Within ωB97X-D3(BJ), the gas-phase ligand exchange Ti(CH3)Cl3 + Al(N(CH3)2)3 → Ti(N(CH3)2)Cl3 + Al(N(CH3)2)2(CH3) is found to have a d(Ti-C) for the reacting bond of reactant 1 of 2.01 angstrom, a first-reactant Mayer bond order for the Ti–C bond that undergoes reaction of 1.20, a Ti Hirshfeld charge (first reactant) of 0.45 e, a R_Al–N (reacting bond in reactant 2) of 1.78 angstrom, an Al–N Mayer bond order in the second reactant (reacting bond) of 1.11 and a Hirshfeld atomic charge q(Al) in the second reactant of 0.58 e.
Within ωB97X-D3(BJ), gaseous TiEt4⁻ (doublet, anion of: tetraethyltitanium) is found to have a Ti–C distance (center to ligand) of 2.176 angstrom, a θ_min(C–Ti–C) of 103 ° and a θ_max(C–Ti–C) of 113 °.
Within ωB97X-D3(BJ), the gas-phase ligand exchange Ti(CH3)2Cp2 + SiH2Cl2 → Ti(CH3)Cp2Cl + SiH2ClCH3 is found to have a d(Ti-C) for the reacting bond of reactant 1 of 2.14 angstrom, a first-reactant Mayer bond order for the Ti–C bond that undergoes reaction of 1.11, a Ti Hirshfeld charge (first reactant) of 0.34 e, a R_Si–Cl (reacting bond in reactant 2) of 2.04 angstrom, a Si–Cl Mayer bond order in the second reactant (reacting bond) of 1.18 and a Hirshfeld atomic charge q(Si) in the second reactant of 0.35 e.
the ligand redistribution Ti(CH3)3I(g) + Al(CH3)3(g) → Ti(CH3)4(g) + Al(CH3)2I(g) was studied in ωB97X-D3(BJ), where its length of the newly formed Ti–C bond in the first product equals 2.06 angstrom, its Mayer bond order of the first product's new titanium–carbon bond equals 1.09, its q_Hirshfeld(Ti) in product 1 equals 0.56 e, its length of the new aluminum–iodine bond in the second reaction product equals 2.47 angstrom, its Mayer bond order (MBO) of the newly formed Al–I bond in the second product equals 1.13 and its Hirshfeld charge on Al in the second product equals 0.53 e.